rhombohedral Ca3 Mn1 Ni1 O6 in R-3c was studied in r²SCAN, where its shear modulus G equals 80 GPa and its tensile modulus equals 200 GPa.

GaTi7N8 in Fm-3m was studied in r²SCAN, where its shear modulus G equals 173 GPa and its tensile modulus equals 432 GPa.

Within r²SCAN, tetragonal Au3 Ca5 in I4/mcm is found to have a shear modulus G of 16 GPa and a tensile modulus of 42 GPa.

Within r²SCAN+rVV10, ScPd in Pm-3m is found to have a shear modulus G of 42 GPa and a tensile modulus of 113 GPa.

monoclinic Fe3 Mn7 in P21 was studied in r²SCAN, where its shear modulus G equals 53 GPa and its tensile modulus equals 130 GPa.

L12 TaRh3 was studied in r²SCAN, where its shear modulus G equals 166 GPa and its tensile modulus equals 417 GPa.

Within r²SCAN, Sc3TiN4 in R-3m is found to have a shear modulus G of 182 GPa and a tensile modulus of 432 GPa.

Within r²SCAN, tetragonal N3 Y1 Zr2 in I4/mmm is found to have a shear modulus G of 159 GPa and a tensile modulus of 386 GPa.